First-principles data

compound & space group & functional & volume per atom [Å³/atom] \\
\hline
CuIn2AlO5 & P3m1 & r2SCAN+rVV10 & 11.8 \\